Simulation summary

Sn2WMoS8 in Pmm2, Ga substituting for Sn (site 1 of 2), 1 in 4 by r²SCAN+SOC (remark: doubtful: it includes the strain energy of another functional's geometry) => substitution energy -0.53 eV